{"formula": "lead(II) oxide (PbO)", "sg": "#31", "case": "on the lattice of SnO", "xc": "PBE+D3(BJ)", "remark": "doubtful", "mean bond length between the Pb site and its 3 nearest neighbours [Å]": 2.297}
{"formula": "Pb8SSe4Te3", "sg": "#6", "xc": "r2SCAN+rVV10", "mean bond length between the Pb site and its 3 nearest neighbours [Å]": 3.041}